Computed values

rSCAN gives a sheet of YOI (space group P4/nmm) (1 layer) an ionization energy of 6.60 eV.
DFT-PBE predicts that a freestanding sheet of Cu2WS2Se2 (space group No. 42) (1 layer) (remark: doubtful) has an ionization energy of 5.19 eV.